Computed values

r2SCAN run on HfZrTi2N2(100) slab (Cmmm), d_slab = 3.5 Å (remark: doubtful: it includes the strain energy of another functional's geometry) finished: surface energy σ = 2.19 J m⁻²
r2SCAN run on Ti2HfCN2(110) slab (I4/mmm), d_slab = 6.6 Å (remark: doubtful: it includes the strain energy of another functional's geometry) finished: surface energy σ = 1.42 J m⁻²
r2SCAN run on PdNiGeSi(010) slab (P2_1/m), d_slab = 3.4 Å (remark: doubtful: it includes the strain energy of another functional's geometry) finished: surface energy σ = 1.20 J m⁻²
LDA (VWN) run on Al2Cu(100) slab (C2/m), d_slab = 6.7 Å (remark: doubtful: it includes the strain energy of another functional's geometry) finished: surface energy σ = 1.15 J m⁻²
PBEsol run on rocksalt cesium chloride(001) slab, d_slab = 10.4 Å finished: surface energy σ = 0.10 J m⁻²
PBEsol run on HfTi3N4 (C2/m), (010) surface, 4.6 Å film finished: surface energy σ = 3.12 J m⁻²
SevenNet-l3i5 (machine-learned potential) run on TaC (F-43m), (110) surface, 6.8 Å film finished: surface energy σ = 1.82 J m⁻²; vs measured: TaC (phase not stated): mean surface energy = 1.29 J/m² (1373 K)
PBEsol run on Ta2WCo9(0001) slab (R-3m), d_slab = 18.4 Å finished: surface energy σ = 3.17 J m⁻²
PET-OMat-S (machine-learned potential) run on CuAu-type NiPt(110) slab, d_slab = 5.8 Å finished: surface energy σ = 2.17 J m⁻²
WC run on silver(11-20) slab (R-3m), d_slab = 4.3 Å (remark: doubtful: it includes the strain energy of another functional's geometry) finished: surface energy σ = 1.17 J m⁻²; vs measured: Ag (Fm-3m): mean surface energy = 1.14 J/m² (crystal-vapour)
MACE-MPA-0 (machine-learned potential) run on bcc iron(111) slab, d_slab = 5.6 Å finished: surface energy σ = 2.65 J m⁻²; vs measured: Fe (Im-3m): mean surface energy = 2 J/m²
MACE-MPA-0+D3(BJ) (machine-learned potential) run on Sc2InGaO6 (P-3m1), (10-10) surface, 5.8 Å film finished: surface energy σ = 1.18 J m⁻²
SevenNet-0 (machine-learned potential) run on L10 MnGa(101) slab (P4/mmm), d_slab = 6.5 Å finished: surface energy σ = 1.28 J m⁻²
MACE-MPA-0 (machine-learned potential) run on Zr2Fe (I4/mcm), (101) surface, 8.3 Å film finished: surface energy σ = 1.80 J m⁻²
PET-OMat-S (machine-learned potential) run on hexagonal zinc telluride(10-10) slab (P6_3mc), d_slab = 7.4 Å finished: surface energy σ = 0.21 J m⁻²; vs measured: ZnTe (F-43m): surface energy = 0.56 J/m² ((110) face, fracture energy, fracture experiments)
PET-OMAD-S (machine-learned potential) run on Ba3LaAs2(100) slab (Immm), d_slab = 7.0 Å finished: surface energy σ = 0.38 J m⁻²